Simulation summary

Q: What does HSE06 give for the H_i–O_C complex in 4H-SiC (ground-state configuration in each charge state) (remark: not checked against measurements)?
A: The change in defect formation energy at -1.5% volumetric strain under hydrostatic deformation, charge state +1, Fermi level at the VBM is 74 meV, the change in defect formation energy at +1.5% volumetric strain under hydrostatic deformation, charge state +1, Fermi level at the VBM is -75 meV, the E_form(ε_biax = -2%) − E_form(ε_biax = 0), (001) plane, q = +1, EF = EV is 249 meV, the formation enthalpy change of the defect in charge state +1 with uniaxial loading along [100] to -1% strain, preferred orientation, Fermi energy at the valence-band edge is 38 meV and the formation enthalpy change of the defect in charge state +1 with uniaxial loading along [100] to +1% strain, preferred orientation, Fermi energy at the valence-band edge is -113 meV.

Task: estimate the HSE06 ΔSCF result for the mean line of the regular Si atoms inside the Si in a stack of nitrided SiO2/Si(001) (remark: one small model of the interface).
Answer: Si 2p core-electron binding energy (CEBE) from the Si VBM, with one-line calibration to experiment 99.14 eV

Q: What does ωB97M-V//ωB97X-D3(BJ) give for gaseous TeI4 (name: tellurium tetraiodide) (remark: not checked against measurements)?
A: The vertical ionization energy is 8.30 eV, the adiabatic ionization potential with rearrangement of the cation is 7.87 eV and the adiabatic electron affinity (AEA) is 3.63 eV.

Q: What does PBEsol give for the (3 -1 1) facet of cubic TiN (#225) (off-axis (100), non-reconstructed, step termination of lowest PBEsol energy at midpoint μ, min. coordination 3 at N, nitrogen surplus of 0.5 atoms/period after accounting for bulk and terraces) (remark: not checked against measurements)?
A: The workfunction is 4.52 eV.

Task: estimate the r²SCAN+rVV10//rev-vdW-DF2 result for HCl(ads) on I-precovered Ir(111) with an I areal density of 5.8 × 10^14 cm⁻² (1.03 nm² surface supercell) (remark: the same calculation in rev-vdW-DF2 missed its lab check on clean surfaces; it binds differently on the clean surface).
Answer: shift in adsorption energy vs. the clean surface (positive if weaker) -0.13 eV

Q: What does HSE06 give for Er on Si's site in alpha-quartz SiO2 (P3221) (with the pure elements as reservoirs) (remark: the guest's 4f shell is frozen; not checked against measurements)?
A: The E_form (EF at midgap) is 1.24 eV, the ground-state defect charge for EF − EV = Eg/2 is -1 e and the formation energy (charge -1, Fermi level at VBM) is 5.15 eV.

Q: What does PW6B95-D3(BJ)//ωB97X-D3(BJ) give for the gas-phase reaction MoOF4 + SiCl(OSiH3)3 → Mo(OSi(OSiH3)3)ClF4 (second reactant: a molecular model of a chloride; surface modeled: silica) (remark: not checked against measurements)?
A: The activation enthalpy at 298 K relative to the separated reactants on the singlet surface is 101.6 kJ/mol.

Task: estimate the PBEsol result for the H_C defect in diamond (C) (charge state +1, H relaxed off-center) (remark: from a small supercell, whose images affect the defect strongly).
Answer: shortest H–C distance among the neighbors of H and of its initial site 1.07 Å, k_stretch(H–C) for the C closest to H among those adjacent to it or to its initial site 31.6 eV/Å², hydrogen–carbon separation (2nd–4th closest C atoms neighbouring H or its initial position) 1.98 Å and stretching constant k(H–C) for the 2nd–4th nearest C among atoms neighboring H or its starting site 1.1 eV/Å²

Q: What does scalar-relativistic r²SCAN give for an isolated neutral Al–Ti atom pair (classical trajectories on the repulsive branch of the lowest potential curve found, Al impinging on stationary Ti, laboratory impact energy) (remark: not checked against measurements)?
A: The elastic stopping cross section at 156 eV is 228 eV Å², the elastic stopping cross section at 469 eV is 378 eV Å², the elastic stopping cross section at 1564 eV is 552 eV Å² and the elastic stopping cross section at 4691 eV is 736 eV Å².

Q: What does r2SCAN give for hcp Pb (remark: not checked against measurements; the lattice has imaginary phonons at 295 K in one or more functionals)?
A: The total Fermi surface area, summed over both spins is 35.6 Å⁻², the ⟨vF⟩ is 13.7 ×10⁵ m/s and the N(EF) is 0.525 states/(eV atom).

Q: What does optB88-vdW//r²SCAN+rVV10 give for the reaction [C2H5O]* + HfCp(NMe2)3 → NMe2* + [C2H5O]Hf(C5H5)(NMe2)2 (HfCp(NMe2)3 = (cyclopentadienyl)tris(dimethylamido)hafnium) at a full inhibitor layer of ethanol (bound by EtOH → C2H5O* + ½ H2; 5.7 per nm²), less one molecule per cell, on bare Ru(0001) (1.57 nm² cell) (remark: not checked against measurements)?
A: The adsorbed-product state energy with respect to the isolated reactants is -0.55 eV.

Task: estimate the r2SCAN result for tetragonal MoSi2 (#139) (C11b-type structure, fully relaxed shear deformation in the (001)[100] system).
Answer: strain along the plane normal under 21% shear 2.0 %, strain along the plane normal under 23.2% shear 2.7 %, strain along the plane normal under 23.9% shear 3.0 %, strain along the plane normal under 24.5% shear 3.4 %, strain along the plane normal under 25.4% shear 3.8 % and strain along the plane normal under 26.2% shear 4.6 %

Q: What does HISS + transition-state theory with a kT/h prefactor give for a carbon dangling bond with three silicon back bonds near the interface between SiO2 and the polar surfaces of 4H-SiC (0.8 Å into the 4H-SiC from interface 2, the C face, (000-1), of 4H-SiC against SiO2, total charge 0, reaction: C• + H2 → C-H + H) (remark: one path at one site in one model; the same calculation in HSE06 missed its lab check)?
A: The log₁₀ of the forward reaction rate (s⁻¹) including zero-point energy at 125 °C is 4.3, the log₁₀ of the forward reaction rate (s⁻¹) including zero-point energy at 400 °C is 8.0, the zero-point-corrected log10 of the reverse reaction rate in s⁻¹ at 125 °C is 5.1 and the zero-point-corrected log10 of the reverse reaction rate in s⁻¹ at 400 °C is 8.6.

Q: What does PBEsol give for tetragonal Ti2Cu (#139) (r2SCAN-optimized geometry)?
A: The G/A (ballistic) across (001) is 0.446 ×10¹⁵ S/m², the G/A (ballistic) across (100) is 0.505 ×10¹⁵ S/m², the G/A (ballistic) across (110) is 0.483 ×10¹⁵ S/m², the G/A (ballistic) across (101) is 0.499 ×10¹⁵ S/m² and the G/A (ballistic) across (111) is 0.485 ×10¹⁵ S/m².

Task: estimate the HSE06 result for a vacancy of O next to a vacancy of Zr in HfZrO4 (Pc) (polar orthorhombic phase, Hf and Zr in alternate (001) planes, charge -3, spin 1/2, on the O site with 1 Hf and 2 Zr at a mean 2.11 Å, about C1 symmetry, nucleus: O with 2 Hf at 2.13 to 2.22 Å and 2 Zr at 2.13 to 2.33 Å, 2.13 Å from the atom with the most spin).
Answer: isotropic part of the ¹⁷O hyperfine tensor -15.9 MHz, uniaxial hyperfine constant b of the oxygen-17 nucleus (A∥ = a + 2b) -5.57 MHz, CQ(¹⁷O) -1.09 MHz, nuclear quadrupole coupling asymmetry η 0.67, site spin magnetisation (Voronoi-cell integration) 0.085 electrons and spin-up minus spin-down s occupation in the atom's PAW sphere 0.002 electrons

Task: estimate the ωB97M-V/C-PCM//B3LYP-D4 with no outer waters and a literature proton hydration energy result for the ionization of [Ru(C6H5O2)(H2O)4]²⁺ in water to H⁺ and the conjugate base [Ru(C6H4O2)(H2O)4]⁺ (ligand, in any protonation state: catecholate) (remark: the same calculation in ωB97M-V/SMD missed its lab check).
Answer: pK_a at 25 °C -8.0

Q: What does LDA give for Sc-substituted polar orthorhombic ZrO2 with Sc on 12.5% of cation sites and 3.12% of the O sites vacant to compensate it (zero pressure, one Zr28Sc4O62 SQS) (remark: not checked against measurements; the polar phase is strongly distorted)?
A: The bulk modulus (Voigt–Reuss–Hill average) is 213 GPa and the shear modulus (Voigt–Reuss–Hill average) is 82 GPa.

Task: estimate the PBEsol result for polar orthorhombic (Pca21) HfO2 with Ti on 6.25% of the cation sites ((111) film, -2% epitaxial strain, one Hf30Ti2O64 SQS supercell) (remark: not checked against measurements).
Answer: cell length a 5.172 Å, lattice constant b 4.961 Å and c-axis lattice constant 4.993 Å

Task: estimate the scalar-relativistic Hartree-Fock result for an isolated pair of neutral Al and Sn atoms (lowest electronic state found, relative to the separate atoms) (remark: not checked against measurements).
Answer: interatomic potential at 1.2 Å 48.73 eV, interatomic potential at 1.3 Å 33.62 eV, interatomic potential at 1.4 Å 23.55 eV, interatomic potential at 1.5 Å 16.58 eV, interatomic potential at 1.6 Å 11.60 eV and interatomic potential at 1.8 Å 5.379 eV

Task: estimate the PBEsol result for wz-GaN with a cation-site Sc concentration of 25% (zero pressure, one Ga36Sc12N48 SQS) (remark: not checked against measurements).
Answer: static dielectric tensor component ε11 = ε22 at constant strain (3 ∥ c) 10.98 and static dielectric constant parallel to c at constant strain, ε∥^S 13.21

Q: What does PBEsol give for wz-AlN with a cation-site Gd concentration of 33.3% (zero pressure, one Al32Gd16N48 SQS)?
A: The stiffened longitudinal acoustic velocity along c is 6.72 km s⁻¹.

Q: What does ωB97X-D3(BJ) give for gaseous CF2Cl⁻ (singlet, anion of: chlorodifluoromethyl radical)?
A: The harmonic vibrational frequency of mode 1 of 6 (ascending order) is 150 cm⁻¹, the harmonic vibrational frequency of mode 2 of 6 (ascending order) is 269 cm⁻¹, the harmonic vibrational frequency of mode 3 of 6 (ascending order) is 484 cm⁻¹, the harmonic vibrational frequency of mode 4 of 6 (ascending order) is 594 cm⁻¹, the harmonic vibrational frequency of mode 5 of 6 (ascending order) is 896 cm⁻¹ and the harmonic vibrational frequency of mode 6 of 6 (ascending order) is 1029 cm⁻¹.

Q: What does RPBE//rev-vdW-DF2 give for Ti(CH3)2Cp2 adsorbed on Si-terminated C54-TiSi2(111) precovered with 8.8 Si per nm² (1.82 nm² surface supercell) (remark: the same calculation in rev-vdW-DF2 missed its lab check on clean surfaces; a pose with a barely broken bond is lower; an adsorbed state may be short-lived; the search may have missed a lower arrangement of the layer)?
A: The E_ads (negative if bound) is 0.35 eV and the shift in adsorption energy vs. the clean surface (positive if weaker) is -0.01 eV.

Q: What does r²SCAN+rVV10 give for bis(cyclopentadienyl)dimethylhafnium adsorbed on a full inhibitor layer of acetylacetone (enol) (bound by Hacac + NH2* → C5H7O2* + NH3; 3.4 per nm²) on non-crystalline Si3N4 with 4.3 surface NH2 and 4.3 surface NH per square nanometer (1.16 nm² surface unit cell) (remark: one patch of a glass that a learned potential made; the slab has a lower form)?
A: The d(H_mol···O_inh), shortest is 2.42 Å, the height of the precursor Hf atom above the topmost heavy atom of the undisturbed layer is 2.8 Å and the adsorbate net charge from Bader analysis is 0.00 e.